Computed values

Formula; Case; Method; Remark; Result
Cu substituting for Al at the Σ5 (210)[001] symmetric tilt grain boundary in RuAl with the CsCl structure; area per solute atom of 1.19 nm²; DFT (r2SCAN); not checked against measurements; energy of the solute at its most stable segregation site minus that on a substitutional site in bulk RuAl -0.51 eV
Mn substituting for Al at the coincidence interface of RuAl(110) with N-terminated TiN(111); solute replacing Al, d = 0.7 Å from the interface plane, solute density 1/1.64 nm⁻², coincidence cell 13:21, twist 11.3°, ε(TiN) = 1.7%, -1.2%; DFT (r2SCAN); "not checked against measurements; an idealized interface, with no sites tried inside the TiN"; segregation energy E_seg (zero: solute substituting in bulk RuAl, negative: bound) -0.15 eV